Calculated properties

Task: estimate the r2SCAN + SOC result for Na2HPO4 in P21/c.
Answer: spin-orbit-induced spin splitting in the valence band 0.00 meV, linear-in-k valence-band spin-splitting parameter 0.00 eV Å, conduction-band spin splitting 0.00 meV and spin-splitting coefficient αCB 0.00 eV Å

Q: What does r2SCAN + SOC give for rhombohedral KNa₂AcBr₆ in R3, rhombohedral?
A: The spin-orbit-induced spin splitting in the valence band is 5 meV, the conduction-band spin splitting is 0.00 meV and the spin-splitting coefficient αCB is 0.09 eV Å.

Task: estimate the r2SCAN + SOC result for hexagonal LuTa₇O₁₉ in P6̄c2, hexagonal.
Answer: spin-orbit-induced spin splitting in the valence band 0.00 meV and conduction-band spin splitting 91 meV

Q: What does r2SCAN + SOC give for trigonal KAlMo₂O₈ (potassium aluminum molybdate) in P3̄m1, trigonal?
A: The spin-orbit-induced spin splitting in the valence band is 0.00 meV, the linear-in-k valence-band spin-splitting parameter is 0.00 eV Å, the conduction-band spin splitting is 0.00 meV and the spin-splitting coefficient αCB is 0.00 eV Å.

Q: What does r2SCAN + SOC give for tetragonal CaBe₂N₂ in I4/mcm, tetragonal?
A: The spin-orbit-induced spin splitting in the valence band is 0.00 meV, the linear-in-k valence-band spin-splitting parameter is 0.00 eV Å, the conduction-band spin splitting is 0.00 meV and the spin-splitting coefficient αCB is 0.00 eV Å.

Q: What does r2SCAN + SOC give for 15R-silicon carbide?
A: The spin-orbit-induced spin splitting in the valence band is 0.00 meV and the conduction-band spin splitting is 0.00 meV.

Task: estimate the r2SCAN + SOC result for K2NiF4-type rubidium tetrafluorozincate.
Answer: spin-orbit-induced spin splitting in the valence band 0.00 meV, linear-in-k valence-band spin-splitting parameter 0.00 eV Å, conduction-band spin splitting 0.00 meV and spin-splitting coefficient αCB 0.00 eV Å

Q: What does r2SCAN + SOC give for orthorhombic Cs₃Cd₂Cl₄F₃ in Imm2, orthorhombic?
A: The spin-orbit-induced spin splitting in the valence band is 0.00 meV and the conduction-band spin splitting is 0.00 meV.

Task: estimate the r2SCAN + SOC result for orthorhombic NaLiMgF₄ in Imma, orthorhombic.
Answer: spin-orbit-induced spin splitting in the valence band 0.00 meV, linear-in-k valence-band spin-splitting parameter 0.00 eV Å, conduction-band spin splitting 0.00 meV and spin-splitting coefficient αCB 0.00 eV Å

Task: estimate the r2SCAN + SOC result for rhombohedral ZrNb₆Cl₁₈ in R3̄, rhombohedral.
Answer: spin-orbit-induced spin splitting in the valence band 0.00 meV, linear-in-k valence-band spin-splitting parameter 0.00 eV Å, conduction-band spin splitting 0.00 meV and spin-splitting coefficient αCB 0.00 eV Å

Q: What does r2SCAN + SOC give for monoclinic Zn₃AsI₂Cl in Pm, monoclinic?
A: The spin-orbit-induced spin splitting in the valence band is 0.00 meV, the conduction-band spin splitting is 0.00 meV and the spin-splitting coefficient αCB is 0.08 eV Å.

Task: estimate the r2SCAN + SOC result for triclinic AgSbP₂S₆ in P1̄, triclinic.
Answer: spin-orbit-induced spin splitting in the valence band 0.00 meV, linear-in-k valence-band spin-splitting parameter 0.00 eV Å, conduction-band spin splitting 0.00 meV and spin-splitting coefficient αCB 0.00 eV Å

Task: estimate the r2SCAN + SOC result for triclinic C₁₄H₇Cl₂FN₂O₃ in P1̄, triclinic.
Answer: spin-orbit-induced spin splitting in the valence band 0.00 meV, linear-in-k valence-band spin-splitting parameter 0.00 eV Å, conduction-band spin splitting 0.00 meV and spin-splitting coefficient αCB 0.00 eV Å

Q: What does r2SCAN + SOC give for trigonal Cs₃HI₂ in P3̄m1, trigonal?
A: The spin-orbit-induced spin splitting in the valence band is 0.00 meV, the linear-in-k valence-band spin-splitting parameter is 0.00 eV Å, the conduction-band spin splitting is 0.00 meV and the spin-splitting coefficient αCB is 0.00 eV Å.

Q: What does r2SCAN + SOC give for monoclinic FeTa₂S₆ in Cm, monoclinic?
A: The spin-orbit-induced spin splitting in the valence band is 2 meV and the conduction-band spin splitting is 4 meV.

Task: estimate the r2SCAN + SOC result for tetragonal RbPbI₂F in P4/mmm, tetragonal.
Answer: spin-orbit-induced spin splitting in the valence band 0.00 meV, linear-in-k valence-band spin-splitting parameter 0.00 eV Å, conduction-band spin splitting 0.00 meV and spin-splitting coefficient αCB 0.00 eV Å